Q: What does DFT (r2SCAN) give for Zn_{Li} (6-fold site) in Li₂MgCoF₆ in R3, no. 146 (1 in 8)?
A: The substitution energy is 3.8 eV.

Q: What does DFT (PBEsol) give for Si_{Ge} in Ca₅GaGe₂ in I4/mcm, no. 140 (1 in 8)?
A: The substitution energy is 0.3 eV.

Task: estimate the DFT (r2SCAN) result for Mg_{Sr} in tetragonal SrTiO₃ (1 in 8).
Answer: substitution energy 3.1 eV

Q: What does r2SCAN+D3(BJ) give for Ge_{In} (site 2 of 4) in InGaN₂ in Cm, no. 8 (1 in 8)?
A: The substitution energy is 0.7 eV.

Task: estimate the optB86b-vdW result for Cu_{Ir} (site 1 of 2) in TaIr in Pmma, no. 51 (1 in 12) (remark: doubtful: it includes the strain energy of another functional's geometry).
Answer: substitution energy 1.5 eV

Task: estimate the AM05 result for Cd_{Tl} in Li₃Tl in Fm-3m, no. 225 (1 in 8) (remark: doubtful: it includes the strain energy of another functional's geometry).
Answer: substitution energy 0.3 eV

Q: What does DFT (PBEsol) give for Fe substituting for V in Nb4VC2N3 in P3m1 (1 in 4)?
A: The substitution energy is 1.7 eV.

Task: estimate the vdW-DF2 result for Zn_{Ga} in Sc₂RhGa₃ in P6₃/mmc, no. 194 (1 in 18) (remark: doubtful: it includes the strain energy of another functional's geometry).
Answer: substitution energy -0.4 eV

Task: estimate the DFT (r2SCAN) result for Ga_{Pt} in Ir₂Pt in I4/mmm, no. 139 (1 in 9).
Answer: substitution energy -1.1 eV

Task: estimate the revTPSS result for Zr_{W} in W (1 in 32) (remark: doubtful: it includes the strain energy of another functional's geometry).
Answer: substitution energy -0.1 eV

Q: What does DFT (PBEsol) give for Ga substituting for Al in MoSi2-type Au2Al in I4/mmm (1 in 16)?
A: The substitution energy is 0.8 eV.

Task: estimate the OFR2 result for Se substituting for C in rock-salt NbC in Fm-3m (1 in 16) (remark: doubtful: it includes the strain energy of another functional's geometry).
Answer: substitution energy 2.1 eV